Simulation summary

BiTeF in P3m1 was studied in r²SCAN+rVV10, where its D_calc equals 7.94 g cm⁻³, its E_hull (compound itself excluded from the hull) equals 95 meV atom⁻¹ and its cohesive energy equals 3.19 eV/atom.